Simulation summary

amorphous InGaZnO4 generated with a cooling rate of 270 K/ps, O atom (bonded to 1 Ga and 2 Zn; to 1 Ga and 3 Zn without the defect; 2.93 Å from the defect) at an O vacancy (charge +2; the missing O was bonded to 1 In and 2 Zn; nearest metals Zn at 2.6 Å, Zn at 2.7 Å, In at 3.1 Å, Zn at 3.5 Å and Ga at 3.6 Å)
functional: HSE06 on r2SCAN geometries
remark: such values missed their lab check; a learned potential made the glass; includes a lasting rearrangement of the glass
quadrupole coupling C_Q of ¹⁷O: 4.93 MHz